Calculated properties

- trigonal Sn3Cu2 [#164]: r²SCAN ρ0 × λ (∥ c) 6.502 10⁻¹⁶ Ω m²
- tetragonal ZrSc2MgO [#123]: r²SCAN ρ0 × λ (∥ c) 11.28 10⁻¹⁶ Ω m²